Calculated properties

compound & space group & method & remark & V$_{ox}$ vs. Na [V] & cathodic limit vs. Na [V] & width of the electrochemical stability window vs. Na [V] \\
\hline
KNa2GdBr6 & P21 & r2SCAN+rVV10 & the crystal is unstable & 3.48 & 1.50 & 1.98 \\